* 2H-MoTe₂ (P63/mmc) containing 1.6×10²¹ cm⁻³ substitutional Se_Te defects (6.25% of Te sites), bulk layered crystal, periodic array of neutral dopants, at the undoped r2SCAN+rVV10 lattice: r2SCAN+rVV10 (remark: not checked against measurements) direction-averaged linear strain of the lattice at zero stress -0.364 %, (c − c₀)/c₀ expected on cell optimisation -0.195 %, basal-plane strain upon cell relaxation -0.449 %, dopant lattice expansion coefficient β = (Δa/a)/N -2.25 Å3, calculated strain-only band gap change ΔEg on doping 0.002 eV
* P-substituted InAs (F-43m, 1.56% P occupancy on the As site, 2.8×10²⁰ cm⁻³), periodic array of neutral dopants, at the undoped r2SCAN+rVV10 lattice: r²SCAN (remark: not checked against measurements) direction-averaged linear strain of the lattice at zero stress -0.052 %, dopant lattice expansion coefficient β = (Δa/a)/N -1.88 Å3, calculated strain-only band gap change ΔEg on doping 0.009 eV
* Mn-substituted SiGe (F-43m, 3.12% Mn occupancy on the Si site, 7.3×10²⁰ cm⁻³), ordered alloy, periodic array of neutral dopants, at the undoped r2SCAN lattice: r²SCAN (remark: not checked against measurements) direction-averaged linear strain of the lattice at zero stress 0.097 %, dopant lattice expansion coefficient β = (Δa/a)/N 1.33 Å3, calculated strain-only band gap change ΔEg on doping 0.005 eV
* N-site-doped GaN (P63mc, [Cl]/([Cl]+[N]) = 6.25%, N_Cl = 2.7×10²¹ cm⁻³), periodic array of neutral dopants, at the undoped r2SCAN lattice: r²SCAN (remark: not checked against measurements; the structure may be peculiar to so small a cell) direction-averaged linear strain of the lattice at zero stress 1.627 %, (c − c₀)/c₀ expected on cell optimisation 2.045 %, basal-plane strain upon cell relaxation 1.419 %, dopant lattice expansion coefficient β = (Δa/a)/N 5.93 Å3, calculated strain-only band gap change ΔEg on doping -0.348 eV
* Zn-substituted SiGe (F-43m, 1.56% Zn occupancy on the Si site, 3.7×10²⁰ cm⁻³), ordered alloy, periodic array of neutral dopants, at the undoped r2SCAN lattice: r²SCAN (remark: not checked against measurements) direction-averaged linear strain of the lattice at zero stress 0.020 %, dopant lattice expansion coefficient β = (Δa/a)/N 0.55 Å3, calculated strain-only band gap change ΔEg on doping 0.001 eV
* N-doped Si₃Ge (P-4m2, 1.04% of Si sites substituted, 3.8×10²⁰ cm⁻³), ordered alloy, periodic array of neutral dopants, site beside 4 Si, at the undoped r2SCAN lattice, site symmetry m: r²SCAN (remark: not checked against measurements; another form is close in energy, and other methods may prefer it) direction-averaged linear strain of the lattice at zero stress -0.216 %, (c − c₀)/c₀ expected on cell optimisation -0.233 %, basal-plane strain upon cell relaxation -0.207 %, dopant lattice expansion coefficient β = (Δa/a)/N -5.72 Å3, calculated strain-only band gap change ΔEg on doping -0.013 eV
* Zn-substituted GaP (F-43m, 1.56% Zn occupancy on the Ga site, 3.9×10²⁰ cm⁻³), periodic array of neutral dopants, at the undoped r2SCAN lattice: r²SCAN (remark: not checked against measurements) direction-averaged linear strain of the lattice at zero stress -0.019 %, dopant lattice expansion coefficient β = (Δa/a)/N -0.48 Å3, calculated strain-only band gap change ΔEg on doping -0.001 eV
* antimony-doped 2H-WS₂ (P63/mmc) at a doping level of 3.7×10²⁰ atoms/cm³ (1% S-site substitution), bulk layered crystal, periodic array of neutral dopants, at the undoped r2SCAN+rVV10 lattice: r2SCAN+rVV10 (remark: not checked against measurements) direction-averaged linear strain of the lattice at zero stress 0.091 %, (c − c₀)/c₀ expected on cell optimisation -0.044 %, basal-plane strain upon cell relaxation 0.158 %, dopant lattice expansion coefficient β = (Δa/a)/N 2.46 Å3, calculated strain-only band gap change ΔEg on doping -0.004 eV
* InN (P63mc) with Ge on 2.78% of the In sites (8.9×10²⁰ cm⁻³), periodic array of neutral dopants, at the undoped r2SCAN lattice: r²SCAN (remark: not checked against measurements) direction-averaged linear strain of the lattice at zero stress -0.224 %, (c − c₀)/c₀ expected on cell optimisation -0.135 %, basal-plane strain upon cell relaxation -0.269 %, dopant lattice expansion coefficient β = (Δa/a)/N -2.52 Å3
* SiGe (F-43m) with Pb on 1.56% of the Ge sites (3.7×10²⁰ cm⁻³), ordered alloy, periodic array of neutral dopants, at the undoped r2SCAN lattice: r²SCAN (remark: not checked against measurements) direction-averaged linear strain of the lattice at zero stress 0.169 %, dopant lattice expansion coefficient β = (Δa/a)/N 4.60 Å3, calculated strain-only band gap change ΔEg on doping 0.008 eV
* tungsten-doped 2H-MoS₂ (P63/mmc) at a doping level of 7.7×10²⁰ atoms/cm³ (4.17% Mo-site substitution), bulk layered crystal, periodic array of neutral dopants, at the undoped r2SCAN+rVV10 lattice: r2SCAN+rVV10 (remark: not checked against measurements) direction-averaged linear strain of the lattice at zero stress 0.004 %, (c − c₀)/c₀ expected on cell optimisation 0.008 %, basal-plane strain upon cell relaxation 0.002 %, dopant lattice expansion coefficient β = (Δa/a)/N 0.05 Å3, calculated strain-only band gap change ΔEg on doping 0.000 eV
* InAlP₂ (P-4m2) with 3.12% of the P sites occupied by O (6.8×10²⁰ cm⁻³), ordered alloy, periodic array of neutral dopants, at the undoped r2SCAN lattice: r²SCAN (remark: not checked against measurements) direction-averaged linear strain of the lattice at zero stress -0.347 %, (c − c₀)/c₀ expected on cell optimisation 0.460 %, basal-plane strain upon cell relaxation -0.751 %, dopant lattice expansion coefficient β = (Δa/a)/N -5.10 Å3, calculated strain-only band gap change ΔEg on doping -0.060 eV
* InAlP2 (P-4m2) with Cd on 3.12% of the In sites (3.4×10²⁰ cm⁻³), ordered alloy, periodic array of neutral dopants, at the undoped r2SCAN lattice: r²SCAN (remark: not checked against measurements) direction-averaged linear strain of the lattice at zero stress -0.009 %, (c − c₀)/c₀ expected on cell optimisation 0.192 %, basal-plane strain upon cell relaxation -0.110 %, dopant lattice expansion coefficient β = (Δa/a)/N -0.27 Å3, calculated strain-only band gap change ΔEg on doping -0.011 eV
* AlP (F-43m) with S on 6.25% of the P sites (1.5×10²¹ cm⁻³), periodic array of neutral dopants, at the undoped r2SCAN lattice: r²SCAN (remark: not checked against measurements) direction-averaged linear strain of the lattice at zero stress -0.198 %, dopant lattice expansion coefficient β = (Δa/a)/N -1.30 Å3, calculated strain-only band gap change ΔEg on doping -0.011 eV
* substitutionally C-doped InAlP₂ (P-4m2, 6.25% of P sites, 1.4×10²¹ cm⁻³), ordered alloy, periodic array of neutral dopants, at the undoped r2SCAN lattice: r²SCAN (remark: not checked against measurements) direction-averaged linear strain of the lattice at zero stress -0.952 %, (c − c₀)/c₀ expected on cell optimisation -0.644 %, basal-plane strain upon cell relaxation -1.106 %, dopant lattice expansion coefficient β = (Δa/a)/N -7.00 Å3, calculated strain-only band gap change ΔEg on doping -0.066 eV
* Ca-substituted InP (F-43m, 3.12% Ca occupancy on the In site, 6.1×10²⁰ cm⁻³), periodic array of neutral dopants, at the undoped r2SCAN+rVV10 lattice: r²SCAN (remark: not checked against measurements) direction-averaged linear strain of the lattice at zero stress 0.255 %, dopant lattice expansion coefficient β = (Δa/a)/N 4.16 Å3, calculated strain-only band gap change ΔEg on doping -0.045 eV